orthorhombic ordered Ta<sub>2.5</sub>Nb<sub>1.5</sub>Pt (Amm2) was studied in WC (remark: doubtful: it includes the strain energy of another functional's geometry), where its mixing energy relative to Nb<sub>4</sub>Pt and Ta<sub>4</sub>Pt in the Fmmm structure equals 2.146 meV atom⁻¹.